SrMnIrP2 in I-4m2 was studied in vdW-DF-C09, where its N(E) within ~0.2 eV of EF equals 0.529 states/eV per atom.
The (11-20) face of RuPt intermetallic in P-6m2, No. 187 (6.9 Å film) was studied in SevenNet-l3i5 (machine-learned potential), where its γ_surf equals 1.76 J m⁻².
Re on the Mn site (Re_Mn) in MnPdCu4 intermetallic in F-43m, No. 216 (1 in 4) was studied in DFT (PBEsol), where its ΔE_sub equals 1.10 eV.
Within MACE-MPA-0 (machine-learned potential), AlInO3 (aluminum indium oxide) in C2/m, No. 12 is found to have a cell volume per atom of 12.2 Å3/atom.
AuTaS3 in Cmcm was studied in MACE-MPA-0 (machine-learned potential), where its elastic Debye temperature θD equals 237.2 K.
A neutral Hf vacancy (V_Hf) in Hf3Zr3In intermetallic in P63/m, No. 176 (28-atom cell) was studied in HSE06 hybrid DFT, where its N(E) within ~0.4 eV of EF equals 0.689 states/eV per atom.
Within DFT (PBEsol), Sr2MgSn in Fm-3m (remark: without LO-TO splitting) is found to have a maximum zone-center phonon frequency (no LO-TO splitting) of 169 cm⁻¹.
Within r²SCAN+D3(BJ), a neutral Te vacancy (V_Te) (site 3 of 8) in BiSb5SeTe8 in P1, No. 1 (30-atom cell, from the pure elements) is found to have a defect formation enthalpy ΔHf of 1.56 eV.